Y3TaO7 in C2221 by DFT (r2SCAN) → ε(0) 22.7